DFT results

MgHgSn2P4 (space group #82) by r2SCAN+rVV10 => quadrupole coupling size (Hg) 30.5 MHz, highest NQR line (Hg) 15.3 MHz
CoZn2Ga (space group #59) by r2SCAN+SOC => orbital moments (spins along [−0.46 0 1], Co) 0.058 μB, orbital moments (spins along b, Co) 0.048 μB